Calculated properties

We ran r²SCAN+rVV10 on Cu on Rh(110) in pseudomorphic registry and found that its pseudomorphic strain of the layer relative to its own face-centred cubic (110) plane (positive when stretched) is 6.4 %.

When pseudomorphic Rh on clean Ti-terminated TiN(111) is calculated with r²SCAN+rVV10, the pseudomorphic strain of the layer relative to its own face-centred cubic (111) plane (positive when stretched) is 11.5 %.

When Zn on Ta(100) in pseudomorphic registry is calculated with r²SCAN+rVV10, the coherency strain relative to bcc (100) with the same volume per atom (tensile positive) is 7.9 %.

When pseudomorphic Ti on bare TiC(100) is calculated with r²SCAN+rVV10, the biaxial strain ε vs. fcc (100) at equal volume per atom (tensile > 0) is 5.5 %.

When Co on Fe(100) in pseudomorphic registry is calculated with r²SCAN+rVV10, the coherency strain relative to bcc (100) with the same volume per atom (tensile positive) is 3.4 %.

When Ir on Pd(111) in pseudomorphic registry is calculated with r²SCAN+rVV10, the pseudomorphic strain of the layer relative to its own face-centred cubic (111) plane (positive when stretched) is 1.5 %.

When pseudomorphic Os on monolayer MoS2 is calculated with r²SCAN+rVV10, the film strain from lattice mismatch, own HCP (0001) reference (+ = tensile, − = compressive) is 16.2 %.

When Ni on Mo(100) in pseudomorphic registry is calculated with r²SCAN+rVV10, the pseudomorphic strain of the layer relative to its own face-centred cubic (100) plane (positive when stretched) is 28.3 % and the coherency strain relative to bcc (100) with the same volume per atom (tensile positive) is 14.3 %.

When Ir on Ag(110) in pseudomorphic registry is calculated with r²SCAN+rVV10, the pseudomorphic strain of the layer relative to its own face-centred cubic (110) plane (positive when stretched) is 6.3 %.

When Pt on Au(110) in pseudomorphic registry is calculated with r²SCAN+rVV10, the pseudomorphic strain of the layer relative to its own face-centred cubic (110) plane (positive when stretched) is 4.5 %.

When Ti on Ta(100) in pseudomorphic registry is calculated with r²SCAN+rVV10, the coherency strain relative to bcc (100) with the same volume per atom (tensile positive) is 1.3 %.

We ran r²SCAN+rVV10 on pseudomorphic Co on Ni(100) and found that its biaxial strain ε vs. fcc (100) at equal volume per atom (tensile > 0) is -0.4 %.

We ran r²SCAN+rVV10 on pseudomorphic Rh on clean Ta-terminated θ-TaN(0001) and found that its pseudomorphic strain of the layer relative to its own face-centred cubic (111) plane (positive when stretched) is 9.4 %.

We ran r²SCAN+rVV10 on Pb on Mo(100) in pseudomorphic registry and found that its pseudomorphic strain of the layer relative to its own face-centred cubic (100) plane (positive when stretched) is -10.3 %.

When Re on W(100) in pseudomorphic registry is calculated with r²SCAN+rVV10, the coherency strain relative to bcc (100) with the same volume per atom (tensile positive) is 2.7 %.

When pseudomorphic Rh on monolayer WS2 is calculated with r²SCAN+rVV10, the pseudomorphic strain of the layer relative to its own face-centred cubic (111) plane (positive when stretched) is 18.3 %.

When Ag on Fe(100) in pseudomorphic registry is calculated with r²SCAN+rVV10, the pseudomorphic strain of the layer relative to its own face-centred cubic (100) plane (positive when stretched) is -1.0 %.

We ran r²SCAN+rVV10 on Ag on Re(0001) in pseudomorphic registry and found that its pseudomorphic strain of the layer relative to its own face-centred cubic (111) plane (positive when stretched) is -4.6 %.

We ran r²SCAN+rVV10 on pseudomorphic Al on a MoS₂ monolayer and found that its pseudomorphic strain of the layer relative to its own face-centred cubic (111) plane (positive when stretched) is 12.5 %.

When Mo on Ta(110) in pseudomorphic registry is calculated with r²SCAN+rVV10, the in-plane biaxial strain relative to the film's own bulk bcc (110) (positive = tensile) is 4.8 %.

We ran r²SCAN+rVV10 on Ti on Al(111) in pseudomorphic registry and found that its film strain from lattice mismatch, own HCP (0001) reference (+ = tensile, − = compressive) is -3.7 %.

When Cu on Ag(110) in pseudomorphic registry is calculated with r²SCAN+rVV10, the pseudomorphic strain of the layer relative to its own face-centred cubic (110) plane (positive when stretched) is 14.5 %.

We ran r²SCAN+rVV10 on pseudomorphic Re on Pd(110) and found that its biaxial strain ε vs. fcc (110) at equal volume per atom (tensile > 0) is 0.3 %.

When Nb on W(110) in pseudomorphic registry is calculated with r²SCAN+rVV10, the in-plane biaxial strain relative to the film's own bulk bcc (110) (positive = tensile) is -4.0 %.

When pseudomorphic Al on Pd(111) is calculated with r²SCAN+rVV10, the pseudomorphic strain of the layer relative to its own face-centred cubic (111) plane (positive when stretched) is -2.5 %.

When pseudomorphic W on Fe(100) is calculated with r²SCAN+rVV10, the in-plane biaxial strain relative to the film's own bulk bcc (100) (positive = tensile) is -9.7 % and the biaxial strain ε vs. fcc (100) at equal volume per atom (tensile > 0) is 1.4 %.

When V on Fe(110) in pseudomorphic registry is calculated with r²SCAN+rVV10, the in-plane biaxial strain relative to the film's own bulk bcc (110) (positive = tensile) is -4.0 %.

We ran r²SCAN+rVV10 on Os grown pseudomorphically on TiN(111), with O filling all sites of the next N layer and found that its film strain from lattice mismatch, own HCP (0001) reference (+ = tensile, − = compressive) is 9.4 %.

When a pseudomorphic Ni film on the bare cubic TaN(100) surface is calculated with r²SCAN+rVV10, the pseudomorphic strain of the layer relative to its own face-centred cubic (100) plane (positive when stretched) is 26.6 % and the coherency strain relative to bcc (100) with the same volume per atom (tensile positive) is 12.8 %.

When Ni on V(100) in pseudomorphic registry is calculated with r²SCAN+rVV10, the pseudomorphic strain of the layer relative to its own face-centred cubic (100) plane (positive when stretched) is 21.4 % and the coherency strain relative to bcc (100) with the same volume per atom (tensile positive) is 8.2 %.

When pseudomorphic Co on Au(100) is calculated with r²SCAN+rVV10, the coherency strain relative to bcc (100) with the same volume per atom (tensile positive) is 5.0 %.

When pseudomorphic Pt on clean Ta-terminated θ-TaN(0001) is calculated with r²SCAN+rVV10, the pseudomorphic strain of the layer relative to its own face-centred cubic (111) plane (positive when stretched) is 5.6 %.